Simulation summary

PBEsol on HSE06 geometries run on bixbyite In₂O₃ (Ia3̄, No. 206), Co on the In site, charge +1, spin 1/2, on the In site with 6 O at a mean 2.18 Å, about S6 symmetry, nucleus: In with 6 O at 2.11 to 2.22 Å, 3.82 Å from the atom with the most spin, mean of 6 alike finished: ¹¹⁵In nuclear quadrupole coupling constant = -139 MHz, Voronoi atomic spin population ρ = 0.001 electrons
DD-PBE0 on HSE06 geometries run on InGaZnO₄ (P2/m, No. 10), vacancy on the Zn sublattice, Ga and Zn ordered in rows, charge +1, spin 1/2, about C1 symmetry, nucleus: In with 6 O at 2.09 to 2.37 Å, 2.37 Å from the atom with the most spin (remark: the state is in doubt) finished: ¹¹⁵In nuclear quadrupole coupling constant = 208 MHz, Voronoi atomic spin population ρ = 0.006 electrons